First-principles data

Formula  Symmetry  System  Functional  Remark  Result
adsorbate-free Ti(0001)  -  reaction ZnEt2 → ZnEt* + Et* (dissociative adsorption), 1.19 nm² surface cell  r2SCAN+rVV10  this method missed its lab check on barriers; r2SCAN+rVV10's magnetism here may be an artefact  apparent activation energy (TS relative to the separated reactants) -1.33 eV; activation energy of the reverse reaction 1.36 eV
rutile GeO2  P42/mnm  interstitial Ag  DFT (r2SCAN)  the spin is unsure; a lower state may be missing  number of singly occupied orbitals in the +3 charge state 0.0; number of singly occupied orbitals in the +2 charge state 1; number of singly occupied orbitals in the +1 charge state 0.0; local magnetic moment on the Ag atom in charge state +2, within its PAW sphere 0.43 μ_B
NiAl  Pm-3m  free-standing 5.06 nm thick (110) film, 25 atomic layers, 300 K, current along [001], by projection on atomic spheres  DFT (r2SCAN)  -  G_layer/G_total (ballistic, layer 13 from the top, Al/Ni) 3.9 %
RuCp2 adsorbed on zinc-blende ZnS(110), with one H2S for each top Zn, a third of them split into SH and H  -  not dissociated, surface concentration 0.82E14 cm-2  HSE06-D3//r2SCAN+rVV10  not checked against measurements; the surface is metastable, as it has a lower form  E_slab+ads − E_slab − E_ads,free -0.79 eV
lead zirconate titanate 50/50  #160  interstitial Fe (Fe_i)  DFT (r2SCAN)  this charge state isn't settled  nearest-neighbor Fe-O distance (charge state +2) 1.90 Å; nearest-neighbor Fe-O distance (charge state +1) 2.03 Å
the gas-phase dissociation FeCpEt(CO)2 → FeCp(CO)2 + C2H5  -  -  PBE0-D3(BJ)//ωB97X-D3(BJ)  not checked against measurements  bond dissociation energy (BDE) at 0 K 1.52 eV
adsorbed Co monomer at a type-B step (triangular microfacet) on Zr(0001)  -  -  DFT (PBEsol)  the same calculation in r2SCAN+rVV10 missed its lab check on barriers; relaxed in another spin state, of nearly the same energy; functionals disagree on its spin  EES (exchange), descent saddle relative to terrace saddle -0.118 eV
La_Hf point defect close to the interface of amorphous HfO2 on amorphous InGaZn4O7  -  within a-HfO2, 0.8 Å beyond interface 1, first shell of 5 O  DFT (r2SCAN)  one site in one model; shallow levels aren't counted  stable charge state q at EF = EV (amorphous InGaZn4O7) 1 e; q(EF = E_CBM), a-InGaZn4O7 -1 e
indium monophosphide  #216  interstitial Cu at the perfect screw dislocation, Burgers vector 1/2⟨110⟩, line along ⟨110⟩, core structure: glide set, reconstructed with a double period, one defect per 16.7 Å of line  HSE06 on r2SCAN geometries  the same calculation in r2SCAN missed its lab check in Si; the core shifts or is rebuilt, so it depends on the defects' spacing  dislocation binding energy of the defect with charge +1, positive if attractive 0.87 eV
amorphous In-Zn mixed oxide with a molar In-to-Zn ratio of 2:1  -  O atom (bonded to 3 In and 1 Zn; 3.08 Å from the defect) at an O vacancy holding one H (charge -1; as H on metal; the missing O was bonded to 3 In; nearest metals In at 1.8 Å, In at 2.1 Å, In at 2.7 Å, In at 3.5 Å and In at 3.6 Å)  DFT (r2SCAN)  not checked against measurements; a learned potential made the glass; it may ionize in a larger cell; metals trap two of the electrons, and in HSE06 such forms are almost never as stable as charge +1; without the cell's charged background, about 0.2 eV higher per unit of positive charge; with the core hole its sign may differ  ΔEB(O 1s, initial state) with respect to the pristine-film O average 0.18 eV; initial-state O 1s core-level binding energy shift relative to the same atom in the defect-free structure -0.22 eV
zircon-type ZrSiO4  -  substitutional Y on the Zr site (YZr), charge +1, spin 1, about C1 symmetry, nucleus: Zr with 8 O at 2.06 to 2.31 Å, 7.08 Å from the atom with the most spin  r2SCAN on HSE06 geometries  the isotropic part lacks core polarization; in a test radical the isotropic part was over 25% off the all-electron value  Zr-91 spin-dipolar hyperfine constant A_dip (A∥ = A_iso + 2A_dip) 0.24 MHz
bare GaN(10-10)  -  reaction N2H4 → NHNH2* + H* (dissociative adsorption), 0.99 nm² cell  RPBE//r2SCAN+rVV10  not checked against measurements  adsorption energy of the reactant before it reacts (negative values mean binding) -1.19 eV; product energy referenced to the separated reactants -1.66 eV; reaction energy for the lowest-energy site found, from separated reactants to product -2.13 eV
amorphous InGaZnO4 (cooled at 3 K/ps)  -  H atom (neighbours In at 1.78 Å (which has 5 O), In at 2.03 Å (4 O); nearest O at 2.54 and 2.55 Å) at an O vacancy with one H 3.6 Å away (charge -1; as H on metal; the missing O was bonded to 2 In and 1 Zn; the metals nearest to the vacant site are Zn at 1.4 Å, Ga at 1.5 Å, In at 2.4 Å, Zn at 2.9 Å and Zn at 3.5 Å)  DFT (r2SCAN)  such values missed their lab check, which had only other elements; a learned potential made the glass; metals trap two of the electrons, and in HSE06 such forms are almost never as stable as charge +1  ²H quadrupole coupling constant C_Q 0.052 MHz; EFG asymmetry parameter η 0.48
atomic H adsorbed on Al/Co-terminated CoAl(110) precovered with 3.3 I per nm²  -  0.91 nm² cell  rev-vdW-DF2  this method missed its lab check on clean surfaces  formation energy E_f with respect to gaseous H2 -0.83 eV; change in adsorption energy relative to the clean surface (positive = weaker binding) -0.09 eV
3-atom In cluster on bare β-Mo2N(001)  -  lowest-energy isomer identified, without surface reaction  DFT (PBEsol)  the same calculation in r2SCAN+rVV10 missed its lab check  average adatom–adatom binding energy per atom of the cluster, isolated-adatom reference (positive = attractive) 0.07 eV; adatom detachment energy (one atom, final state an isolated adatom) 0.34 eV; average binding energy per atom of the supported cluster, free-atom reference (positive = bound) 3.28 eV
ZrCl4 on fluorinated cubic bixbyite In2O3(111) at 10.1 F nm⁻²  -  not dissociated, surface concentration 0.56E14 cm-2  HSE06-D3//r2SCAN+rVV10  not checked against measurements; one of several forms of this termination; a bond of the surface opens  E_slab+ads − E_slab − E_ads,free -2.65 eV
3C-carborundum  #216  interstitial K (K_i), at the energy minimum of the migration path  DFT (r2SCAN)  not checked against measurements  relaxation volume for q = +1, EF at the VBM 20.2 Å³; relaxation volume (charge state +1, electron reservoir at the CBM) 19.7 Å³
gas-phase ligand exchange Ti(CH3)2Cp2 + Si2H6 → TiH(CH3)Cp2 + CH3SiH2SiH3  -  -  ωB97X-D3(BJ)  -  distance between the newly bonded Ti and H atoms in the first product 1.68 Å; Mayer bond order of the new Ti-H bond in the first product 0.90; charge on Ti in the first product from Hirshfeld population analysis 0.29 e; new Si–C bond length in the second product 1.88 Å; Si-C Mayer BO (bond formed, product 2) 1.11; q_Hirshfeld(Si) at the reaction site in the second product 0.23 e
antipolar orthorhombic (Pbca) ZrO2 with La on 6.25% of the cation sites, Sc on 6.25% of the cation sites and compensating vacancies on 3.12% of the O sites  -  stress-free, one quasi-random Zr28La2Sc2O62 cell  HSE06 on r2SCAN+rVV10 geometries  not checked against measurements; a more distorted form of the stress-free polar phase is lower  offset of the highest occupied level from that of the polar Pca2_1 phase, aligned at the anions -0.10 eV; CBM relative to the polar Pca21 phase's CBM, anion-aligned -0.04 eV
rhombohedral lanthanum aluminium oxide  -  pair made of substitutional Si on the Al site and substitutional N on the O site (SiAl–NO), charge +4, C1 symmetry, local vibrational mode: the highest of 5 found about its light atoms  PBEsol at r2SCAN's lattice  its lab check passed, but had no case like this  harmonic vibrational wavenumber 1015 1/cm
aqueous reaction in which H2SO5 oxidizes the germanium cluster model GeH2(GeH3)-H at its Ge–H bond  -  concerted oxidation pathway, 3 extra explicit waters, 1 mol L⁻¹ pre-associated etchant  ωB97M-V/SMD//B3LYP-D4  this method missed its lab check; B3LYP-D4 and ωB97M-V disagree, so the saddle may be misplaced; probably too high, as this functional overestimates saddles with a long O-O bond; ωB97M-V's barriers for Ge and SiGe are far above those from measured etch rates  gas-phase electronic energy term in the Gibbs free energy barrier ΔG‡ at 25 °C 112.2 kJ/mol; ΔΔG‡_solv (continuum model, 25 °C) -25.4 kJ/mol; zero-point correction to the Gibbs free energy barrier at 25 °C -7.7 kJ/mol; ΔH‡_thermal (25 °C, excl. ZPE) 2.6 kJ/mol; -TΔS term in the Gibbs free energy barrier at 25 °C 43.4 kJ/mol
2H-aluminium nitride  -  substitutional Mn on the Al site (MnAl), charge +2, spin 1, about C3v symmetry, nucleus: Al with 4 N at 1.87 to 1.97 Å, 3.12 Å from the atom with the most spin, mean of 3 alike  DD-PBE0 on HSE06 geometries  -  quadrupole coupling constant CQ(²⁷Al) 8.34 MHz; local spin population from Voronoi analysis 0.006 electrons
the reaction CH2NH* → CH2* + NH* on Al-terminated D023-ZrAl3(110)  -  -  rev-vdW-DF2  not checked against measurements  energy of reaction with all species adsorbed separately -1.31 eV
zinc-blende SiGe  #216  substitutional Fe on the Si site (FeSi), an ordered alloy, charge -1, spin 5/2, about Td symmetry, nucleus: Ge with 3 Si at 2.39 Å and 1 Fe at 2.43 Å, 2.43 Å from the atom with the most spin, mean of 4 alike  PBEsol on HSE06 geometries  the ground state is unsure; the isotropic part lacks core polarization  isotropic component of the germanium-73 hyperfine tensor -4.05 MHz; b(⁷³Ge) (hyperfine tensor with A∥ = a + 2b) -0.98 MHz
layered hexagonal (held flat) Al0.75Sc0.25N with P on 4.17% of the anion sites  -  stress-free, one quasi-random Al36Sc12P2N46 cell  DFT (r2SCAN)  not checked against measurements  a-axis length 3.422 Å; lattice parameter c 4.345 Å
otherwise H-covered InN(000-1)  -  reaction C2H5* + H* → C2H6(g) (recombinative desorption) at two neighbouring top atoms (N-C2H5 and N-H), H on three top atoms in four, 1.30 nm² cell  RPBE//r2SCAN+rVV10  r2SCAN+rVV10 missed its lab check on barriers; a spin crossing wasn't calculated; its electronic state is in doubt  activation energy Ea 3.50 eV; ΔE‡_rev (adsorbed products) 0.27 eV
tungsten monocarbide  #187  WC-type phase, uniaxially strained normal to (11-20), no Poisson relaxation  DFT (PBEsol)  not checked against measurements  uniaxial-strain ideal strength σ_ideal at the first Cauchy stress maximum 78.9 GPa; engineering strain corresponding to the ideal tensile strength 27 %
the gas-phase oxygen transfer RhH(PF3)3 + N2O → RhH(O)(PF3)3 + N2  -  -  r2SCAN-D4//ωB97X-D3(BJ)  the same calculation in ωB97M-V missed its lab check on transition metals' reaction enthalpies; a species has a lower, rearranged form; a species is a high-lying triplet, not what would really form  reaction enthalpy ΔHr (298 K) 4.0 kJ/mol
O-deficient site (V_O) with 2 F added, close to the a-HfO2/a-SiO2 interface  -  2.0 Å deep in a-HfO2, measured from interface 1  DFT (r2SCAN)  one site in one model; the defect moves or rebonds away from this site; a lower structure may be missing; not checked against measurements  reaction energy of passivation with F2 as the atomic reservoir, EF at midgap of amorphous HfO2 (negative if exothermic) -8.77 eV; energy of the passivation reaction with 2 HF that releases H2 (negative = exothermic), EF at midgap of amorphous HfO2 -3.13 eV
polar Pca2₁ orthorhombic Hf0.5Zr0.5O2  -  (101) film, +3% biaxial strain, Hf16Zr16O64 SQS cell, homogeneous polarization switching with polar and spacer layers interchanged  DFT (r2SCAN)  the same calculation in r2SCAN+rVV10 missed its lab check; probably an upper bound; another path to the same state is lower; real films switch at far lower fields  intrinsic switching field from the maximum slope of the energy path, forward 17.4 MV/cm; intrinsic coercive field from the maximum slope of the switching path, backward 26.7 MV/cm
glassy CaMgSi2O6  -  reaction Si-O + NH3 → Si-NH2 + H-O of one molecule with one Si-O bond, activated complex for one scissile bond (1.7 Å, chosen for a low TS), attacked Si center bound to 5 O, leaving-group O to 2 Si at 126° to the scissile bond  r2SCAN+rVV10  a learned potential made the glass; other bonds change too  net Bader charge of the silicon atom under attack 3.22 e; Bader effective charge of the departing O atom -1.58 e; net atomic charge of the molecule's N from Bader analysis -1.46 e; transferred-H Bader charge 0.55 e
reaction Ni(PF3)4* → Ni(PF3)3* + PF3* on Ni/Si-terminated NiSi(111) precovered with 2.6 H per nm²  -  surface cell area 1.54 nm²  harmonic transition-state theory on optB88-vdW//rev-vdW-DF2  the same calculation in rev-vdW-DF2 missed its lab check on clean surfaces' barriers; may be too fast, as any rise to the separated fragments isn't counted  log10(kf/s⁻¹) at 200 °C 2.1; log10(kf/s⁻¹) at 300 °C 4.1; log10(kf/s⁻¹) at 400 °C 5.6; log₁₀ of the reaction probability per gas-surface collision at 300 °C, without blocking by the layer -6.9